Calculated properties

Formula, Case, Theory, Result
"Ge(110), with one H on each top Ge atom", "etch step (*Ge)(*GeH)GeCl2 → the surface without it + GeCl2(g) (GeCl2 leaving; once the site has reacted with 1 HCl), 1.36 nm² cell", r²SCAN+rVV10, "Ge-Ge distance at the transition state (a bond that the reaction breaks, shorter of two) 2.87 Å; Ge-Ge distance at the transition state (a bond that the reaction breaks, longer of two) 3.18 Å"
otherwise H-covered Ge(001) with a (2×1) reconstruction, "reaction Ge2H6(g) → GeH3* + GeH3* (dissociative adsorption; GeH3 goes to the Ge atom and GeH3 to the P atom) at the two atoms of one dimer (bare Ge and bare P), in-plane supercell area 2.56 nm²", r²SCAN+rVV10, Ge-Ge distance at the transition state (a bond that the reaction forms) 2.54 Å; Ge-P distance at the transition state (a bond that the reaction forms) 3.64 Å; Ge-Ge distance at the transition state (a bond that the reaction breaks) 2.69 Å; lower bound on the transition state's imaginary frequency 90 cm-1